When gaseous SiH2FI (name: fluoroiodosilane) is calculated with ωB97M-V without VV10//ωB97X-D3(BJ) (remark: not checked against measurements), the rotationally averaged electronic polarisability in the static limit is 8.99 Å^3.

When gaseous SiH3(OtBu) (name: (tert-butoxy)silane) is calculated with ωB97M-V without VV10//ωB97X-D3(BJ) (remark: not checked against measurements), the rotationally averaged electronic polarisability in the static limit is 12.1 Å^3.